Na4Sn2Si3O12 [R-3c] by r2SCAN -> rms displacement at 298 K (Na, c) 0.179 Å, rms displacement at 298 K (Na, perpendicular to c) 0.121 Å, rms displacement at 298 K (Sn, c) 0.058 Å, rms displacement at 298 K (Sn, perpendicular to c) 0.060 Å, rms displacement at 298 K (Si, c) 0.073 Å, rms displacement at 298 K (Si, perpendicular to c) 0.060 Å
monoclinic Cu2SiS3 by r2SCAN -> rms displacement at 298 K (S, a) 0.087 Å, rms displacement at 298 K (S, b) 0.087 Å, rms displacement at 298 K (S, c) 0.090 Å
Ba4NdMn3O12 [R-3m] by r2SCAN+U -> rms displacement at 298 K (O, c) 0.122 Å, rms displacement at 298 K (O, perpendicular to c) 0.110 Å
Ba2AgScO4 [P4/mmm] by r2SCAN -> rms displacement at 298 K (O, c) 0.098 Å, rms displacement at 298 K (O, perpendicular to c) 0.112 Å
La3Pt4 [R-3] by r2SCAN -> rms displacement at 298 K (La, c) 0.097 Å, rms displacement at 298 K (La, perpendicular to c) 0.106 Å, rms displacement at 298 K (Pt, c) 0.112 Å, rms displacement at 298 K (Pt, perpendicular to c) 0.118 Å
CuIn5Se4S4 [P-42m] by r2SCAN+rVV10 -> rms displacement at 298 K (Cu, c) 0.150 Å, rms displacement at 298 K (Cu, perpendicular to c) 0.165 Å, rms displacement at 298 K (In, c) 0.120 Å, rms displacement at 298 K (In, perpendicular to c) 0.115 Å, rms displacement at 298 K (Se, c) 0.113 Å, rms displacement at 298 K (Se, perpendicular to c) 0.114 Å
Na2ZnSiO4 [Pna2_1] by r2SCAN -> rms displacement at 298 K (Si, a) 0.082 Å, rms displacement at 298 K (Si, b) 0.080 Å, rms displacement at 298 K (Si, c) 0.074 Å, rms displacement at 298 K (O, a) 0.114 Å, rms displacement at 298 K (O, b) 0.117 Å, rms displacement at 298 K (O, c) 0.094 Å
ZnC6H2O4N2·2H2O [P-1] by r2SCAN+rVV10 -> rms displacement at 298 K (H, a) 0.174 Å, rms displacement at 298 K (H, b) 0.163 Å, rms displacement at 298 K (H, c) 0.162 Å